## HfSnO4 in Cmmm, #65
DFT (PBE) results
ε(0): 17.9

## LiCuHgI4 in P222, #16
DFT (PBE) results
remark: doubtful
ε(0): 9.3

## Pb2ZrTiO6 in Pmm2, #25
DFT (PBE) results
ε(0): 144.9
observed: PbZr0.5Ti0.5O3 (alloy): static permittivity = 1800

## Cs4BrCl3 in Im-3m, #229
DFT (PBEsol) results
ε(0): 8.8

## NaLiNb2O6 in C2/c, #15
DFT (r2SCAN) results
ε(0): 13.9

## ZrPI in P3m1, #156
PBE+D3(BJ) results
ε(0): 19.7

## Cs2CdSe2O6 in R-3m, #166
DFT (PBEsol) results
ε(0): 8.5

## Cu3VSe2S2 in Cmm2, #35
DFT (PBE) results
remark: doubtful
ε(0): 8.0

## CsTlO in P-1, #2
DFT (PBEsol) results
ε(0): 11.6

## HfO2 in P42/nmc
DFT (PBEsol) results
ε(0): 61.7
observed: HfO2 (phase not stated): static permittivity = 21 (approximate value)

## In3Al2GaN6 in C2/m, #12
DFT (PBE) results
remark: doubtful
ε(0): 40.6

## CdZn3Se2Te2 in Cmm2, #35
DFT (PBE) results
remark: doubtful
ε(0): 12.2